Simulation summary

An In atom (bonded to 4 O and 1 H; to 5 O without the defect; 1.99 Å from the defect) at interstitial H (charge -1; as H on metal; nearest metals Zn at 1.7 Å, In at 2.0 Å, Ga at 3.0 Å, In at 3.3 Å and Zn at 3.4 Å) in a-In–Ga–Zn–O with cation ratio In:Ga:Zn = 3:2:1 was studied in r2SCAN meta-GGA (remark: not checked against measurements; a learned potential made the glass; usually not the lowest form at this charge; includes a lasting rearrangement of the glass; without the cell's charged background, about 0.2 eV higher per unit of positive charge; with the core hole its sign may differ), where its In 1s XPS binding energy shift (initial-state approximation) referenced to the mean of all In sites in the defect-free film equals 0.36 eV and its In 1s BE shift (initial state only, same atom, defective minus pristine) equals 0.02 eV.
An In atom (bonded to 5 O; 3.13 Å from the defect) at interstitial H (charge -1; as a hydroxyl; nearest metals Zn at 2.4 Å, Zn at 2.5 Å, Zn at 2.5 Å, Zn at 2.5 Å and In at 3.1 Å) in amorphous In-Zn oxide (In:Zn = 1:2) was studied in r2SCAN meta-GGA (remark: not checked against measurements; a learned potential made the glass; it may ionize in a larger cell; metals trap two of the electrons, and in HSE06 such forms are almost never as stable as charge +1; includes a lasting rearrangement of the glass; without the cell's charged background, about 0.2 eV higher per unit of positive charge; with the core hole its sign may differ), where its In 1s XPS binding energy shift (initial-state approximation) referenced to the mean of all In sites in the defect-free film equals 0.08 eV and its In 1s BE shift (initial state only, same atom, defective minus pristine) equals 0.06 eV.
Within r2SCAN meta-GGA, an In atom (neighbours O at 2.06, 2.16, 2.23 and 2.27 Å; H at 1.87 Å; nearest metal In at 3.13 Å; 1.87 Å from the defect) at an O vacancy with one H 2.3 Å away (charge -1; as H on metal; the missing O was bonded to 3 In; the metals nearest to the vacant site are In at 1.3 Å, In at 2.0 Å, In at 2.5 Å, In at 3.7 Å and In at 3.8 Å) in amorphous In-Ga mixed oxide with a molar In-to-Ga ratio of 3:1 (remark: not checked against measurements; a learned potential made the glass; the structure isn't a minimum in HSE06; it may ionize in a larger cell; metals trap two of the electrons, and in HSE06 such forms are almost never as stable as charge +1; without the cell's charged background, about 0.2 eV higher per unit of positive charge; with the core hole its sign may differ) is found to have an In 1s XPS binding energy shift (initial-state approximation) referenced to the mean of all In sites in the defect-free film of 0.36 eV and an In 1s BE shift (initial state only, same atom, defective minus pristine) of 0.85 eV.
Within r2SCAN meta-GGA, an In atom (bonded to 5 O; 3.72 Å from the defect) at an O vacancy (charge +2; the missing O was bonded to 1 In and 2 Ga; nearest metals Ga at 2.1 Å, Ga at 2.2 Å, In at 2.3 Å, Ga at 3.2 Å and In at 3.5 Å) in amorphous In-Ga mixed oxide with a molar In-to-Ga ratio of 2:1 (remark: not checked against measurements; a learned potential made the glass; without the cell's charged background, about 0.2 eV higher per unit of positive charge; with the core hole its sign may differ) is found to have an In 1s XPS binding energy shift (initial-state approximation) referenced to the mean of all In sites in the defect-free film of -0.14 eV and an In 1s BE shift (initial state only, same atom, defective minus pristine) of 0.09 eV.
An In atom (bonded to 6 O; 3.04 Å from the defect) at interstitial H (charge +1; as a hydroxyl; nearest metals Zn at 2.4 Å, In at 2.6 Å, In at 2.7 Å, In at 3.0 Å and In at 3.1 Å) in amorphous In-Zn oxide (In:Zn = 5:1) was studied in r2SCAN meta-GGA (remark: not checked against measurements; a learned potential made the glass; without the cell's charged background, about 0.2 eV higher per unit of positive charge; with the core hole its sign may differ), where its In 1s XPS binding energy shift (initial-state approximation) referenced to the mean of all In sites in the defect-free film equals -0.52 eV and its In 1s BE shift (initial state only, same atom, defective minus pristine) equals 0.14 eV.
Within r2SCAN meta-GGA, an In atom (bonded to 5 O; 3.08 Å from the defect) (the lower in shift of 2 such) at an O vacancy with one H 3.6 Å away (charge -1; as H on metal; the missing O was bonded to 1 In, 2 Ga and 1 Zn; the metals nearest to the vacant site are Ga at 1.3 Å, In at 1.7 Å, Zn at 2.7 Å, Ga at 3.1 Å and Zn at 3.3 Å) in amorphous In-Ga-Zn oxide (In:Ga:Zn = 2:1:3) (remark: not checked against measurements; a learned potential made the glass; metals trap two of the electrons, and in HSE06 such forms are almost never as stable as charge +1; without the cell's charged background, about 0.2 eV higher per unit of positive charge; with the core hole its sign may differ) is found to have an In 1s XPS binding energy shift (initial-state approximation) referenced to the mean of all In sites in the defect-free film of -0.04 eV and an In 1s BE shift (initial state only, same atom, defective minus pristine) of -0.20 eV.
Within r2SCAN meta-GGA, an In atom (bonded to 5 O; 3.43 Å from the defect) at an O vacancy holding one H (charge +1; as H on metal; the missing O was bonded to 3 In; nearest metals In at 2.0 Å, In at 2.3 Å, In at 3.4 Å, In at 3.6 Å and In at 3.8 Å) in amorphous In-Zn mixed oxide with a molar In-to-Zn ratio of 2:1 (remark: not checked against measurements; a learned potential made the glass; without the cell's charged background, about 0.2 eV higher per unit of positive charge; with the core hole its sign may differ) is found to have an In 1s XPS binding energy shift (initial-state approximation) referenced to the mean of all In sites in the defect-free film of -0.18 eV and an In 1s BE shift (initial state only, same atom, defective minus pristine) of -0.07 eV.
An In atom (bonded to 6 O; 3.95 Å from the defect) at an O vacancy holding one H (charge -1; as H on metal; the missing O was bonded to 4 In; nearest metals In at 1.5 Å, In at 2.1 Å, In at 2.2 Å, In at 2.5 Å and Zn at 3.7 Å) in a-In–Ga–Zn–O with cation ratio In:Ga:Zn = 5:1:6 was studied in r2SCAN meta-GGA (remark: not checked against measurements; a learned potential made the glass; it may ionize in a larger cell; metals trap two of the electrons, and in HSE06 such forms are almost never as stable as charge +1; without the cell's charged background, about 0.2 eV higher per unit of positive charge; with the core hole its sign may differ), where its In 1s XPS binding energy shift (initial-state approximation) referenced to the mean of all In sites in the defect-free film equals -0.06 eV and its In 1s BE shift (initial state only, same atom, defective minus pristine) equals -0.12 eV.
Within r2SCAN meta-GGA, an In atom (with a share of the trapped electrons; neighbours O at 2.10, 2.20, 2.33 and 2.42 Å; nearest metal In at 2.78 Å; 1.88 Å from the defect) at an O vacancy (charge 0; the missing O was bonded to 3 In and 1 Ga; nearest metals In at 1.9 Å, In at 2.1 Å, In at 2.3 Å, Ga at 2.9 Å and Zn at 3.3 Å) in a-In–Ga–Zn–O with cation ratio In:Ga:Zn = 3:1:2 (remark: not checked against measurements; a learned potential made the glass; with the core hole its sign may differ) is found to have an In 1s XPS binding energy shift (initial-state approximation) referenced to the mean of all In sites in the defect-free film of 0.38 eV and an In 1s BE shift (initial state only, same atom, defective minus pristine) of -0.03 eV.
An In atom (bonded to 5 O; to 4 O without the defect; 2.80 Å from the defect) at interstitial H (charge -1; as a hydroxyl; nearest metals In at 2.5 Å, In at 2.6 Å, In at 2.8 Å, In at 2.9 Å and In at 3.3 Å) in amorphous form of In2O3 was studied in r2SCAN meta-GGA (remark: not checked against measurements; a learned potential made the glass; it may ionize in a larger cell; metals trap two of the electrons, and in HSE06 such forms are almost never as stable as charge +1; without the cell's charged background, about 0.2 eV higher per unit of positive charge; with the core hole its sign may differ), where its In 1s XPS binding energy shift (initial-state approximation) referenced to the mean of all In sites in the defect-free film equals -0.01 eV and its In 1s BE shift (initial state only, same atom, defective minus pristine) equals -0.52 eV.
An In atom (bonded to 6 O; 3.64 Å from the defect) at an O vacancy (charge +2; the missing O was bonded to 4 In; nearest metals In at 2.0 Å, In at 2.6 Å, In at 2.6 Å, In at 2.7 Å and In at 3.6 Å) in a-In–Ga–Zn–O with cation ratio In:Ga:Zn = 4:1:1 was studied in r2SCAN meta-GGA (remark: not checked against measurements; a learned potential made the glass; includes a lasting rearrangement of the glass; without the cell's charged background, about 0.2 eV higher per unit of positive charge; with the core hole its sign may differ), where its In 1s XPS binding energy shift (initial-state approximation) referenced to the mean of all In sites in the defect-free film equals -0.05 eV and its In 1s BE shift (initial state only, same atom, defective minus pristine) equals 0.08 eV.
An In atom (bonded to 6 O; 3.03 Å from the defect) at interstitial H (charge -1; as H on metal; nearest metals In at 1.7 Å, In at 3.0 Å, Ga at 3.1 Å, Ga at 3.3 Å and Ga at 3.6 Å) in a-In–Ga–Zn–O with cation ratio In:Ga:Zn = 2:3:1 was studied in r2SCAN meta-GGA (remark: not checked against measurements; a learned potential made the glass; usually not the lowest form at this charge; without the cell's charged background, about 0.2 eV higher per unit of positive charge; with the core hole its sign may differ), where its In 1s XPS binding energy shift (initial-state approximation) referenced to the mean of all In sites in the defect-free film equals 0.19 eV and its In 1s BE shift (initial state only, same atom, defective minus pristine) equals 0.04 eV.
An In atom (bonded to 6 O; to 7 O without the defect; 2.25 Å from the defect) at an O vacancy (charge 0; the missing O was bonded to 3 In and 1 Zn; nearest metals In at 1.8 Å, Zn at 2.1 Å, In at 2.3 Å, In at 2.3 Å and Ga at 3.3 Å) in a-In–Ga–Zn–O with cation ratio In:Ga:Zn = 2:1:1 was studied in r2SCAN meta-GGA (remark: not checked against measurements; a learned potential made the glass; with the core hole its sign may differ), where its In 1s XPS binding energy shift (initial-state approximation) referenced to the mean of all In sites in the defect-free film equals 0.05 eV and its In 1s BE shift (initial state only, same atom, defective minus pristine) equals 0.42 eV.
An In atom (bonded to 5 O; 2.70 Å from the defect) at interstitial H (charge -1; as a hydroxyl; nearest metals Ga at 2.5 Å, Ga at 2.7 Å, In at 2.7 Å, In at 2.7 Å and Zn at 2.8 Å) in a-In–Ga–Zn–O with cation ratio In:Ga:Zn = 1:4:1 was studied in r2SCAN meta-GGA (remark: not checked against measurements; a learned potential made the glass; metals trap two of the electrons, and in HSE06 such forms are almost never as stable as charge +1; includes a lasting rearrangement of the glass; without the cell's charged background, about 0.2 eV higher per unit of positive charge; with the core hole its sign may differ), where its In 1s XPS binding energy shift (initial-state approximation) referenced to the mean of all In sites in the defect-free film equals 0.29 eV and its In 1s BE shift (initial state only, same atom, defective minus pristine) equals -0.29 eV.
An In atom (bonded to 5 O; 2.44 Å from the defect) at an O vacancy (charge +2; the missing O was bonded to 2 In and 2 Zn; nearest metals Zn at 2.0 Å, In at 2.4 Å, Zn at 2.6 Å, In at 2.9 Å and Zn at 3.3 Å) in amorphous In-Zn mixed oxide with a molar In-to-Zn ratio of 1:5 was studied in r2SCAN meta-GGA (remark: not checked against measurements; a learned potential made the glass; without the cell's charged background, about 0.2 eV higher per unit of positive charge; with the core hole its sign may differ), where its In 1s XPS binding energy shift (initial-state approximation) referenced to the mean of all In sites in the defect-free film equals 0.35 eV and its In 1s BE shift (initial state only, same atom, defective minus pristine) equals -0.04 eV.
Within r2SCAN meta-GGA, an In atom (with a share of the trapped electrons; neighbours O at 2.22, 2.27, 2.34 and 2.39 Å; H at 2.12 Å; nearest metal In at 2.84 Å; 1.73 Å from the defect) at an O vacancy holding one H (charge -1; as H on metal; the missing O was bonded to 2 In and 2 Zn; nearest metals In at 1.7 Å, Zn at 1.9 Å, In at 2.1 Å, Zn at 2.4 Å and Ga at 3.4 Å) in non-crystalline InGaZnO4 formed by cooling at 3 kelvin per picosecond (remark: not checked against measurements; a learned potential made the glass; it may ionize in a larger cell; metals trap two of the electrons, and in HSE06 such forms are almost never as stable as charge +1; without the cell's charged background, about 0.2 eV higher per unit of positive charge; with the core hole its sign may differ) is found to have an In 1s XPS binding energy shift (initial-state approximation) referenced to the mean of all In sites in the defect-free film of 0.77 eV and an In 1s BE shift (initial state only, same atom, defective minus pristine) of 0.43 eV.
Within r2SCAN meta-GGA, an In atom (bonded to 5 O; 3.54 Å from the defect) at an O vacancy holding two H (charge 0; as two H on metals; the missing O was bonded to 1 In, 1 Ga and 1 Zn; nearest metals Ga at 1.7 Å, Zn at 2.1 Å, In at 2.2 Å, Zn at 3.4 Å and Ga at 3.5 Å) in a-In–Ga–Zn–O with cation ratio In:Ga:Zn = 2:1:2 (remark: not checked against measurements; a learned potential made the glass; with the core hole its sign may differ) is found to have an In 1s XPS binding energy shift (initial-state approximation) referenced to the mean of all In sites in the defect-free film of -0.20 eV and an In 1s BE shift (initial state only, same atom, defective minus pristine) of -0.01 eV.
Within r2SCAN meta-GGA, an In atom (bonded to 4 O and 1 H; to 5 O without the defect; 1.93 Å from the defect) at an O vacancy holding one H (charge -1; as H on metal; the missing O was bonded to 2 In, 1 Ga and 1 Zn; nearest metals Zn at 2.0 Å, Ga at 2.1 Å, In at 2.3 Å, In at 2.5 Å and In at 3.2 Å) in a-In–Ga–Zn–O with cation ratio In:Ga:Zn = 3:1:1 (remark: not checked against measurements; a learned potential made the glass; it may ionize in a larger cell; metals trap two of the electrons, and in HSE06 such forms are almost never as stable as charge +1; without the cell's charged background, about 0.2 eV higher per unit of positive charge; with the core hole its sign may differ) is found to have an In 1s XPS binding energy shift (initial-state approximation) referenced to the mean of all In sites in the defect-free film of 0.02 eV and an In 1s BE shift (initial state only, same atom, defective minus pristine) of -0.22 eV.
Within r2SCAN meta-GGA, an In atom (bonded to 6 O; to 5 O without the defect; 2.55 Å from the defect) at interstitial H (charge -1; as a hydroxyl; nearest metals In at 2.5 Å, In at 2.7 Å, In at 2.8 Å, Ga at 2.8 Å and Ga at 2.9 Å) in amorphous In-Ga-Zn oxide (In:Ga:Zn = 10:1:1) (remark: not checked against measurements; a learned potential made the glass; it may ionize in a larger cell; metals trap two of the electrons, and in HSE06 such forms are almost never as stable as charge +1; without the cell's charged background, about 0.2 eV higher per unit of positive charge; with the core hole its sign may differ) is found to have an In 1s XPS binding energy shift (initial-state approximation) referenced to the mean of all In sites in the defect-free film of -0.12 eV and an In 1s BE shift (initial state only, same atom, defective minus pristine) of -0.34 eV.